Calculated properties

trigonal GeSb₄S₇ (P3̄m1), point defect V_{S} (q = 0) (site 1 of 4), 36-atom cell; r²SCAN+rVV10; computed widest gap near the Fermi level 0.639 eV; computed gap between filled and empty levels 0.639 eV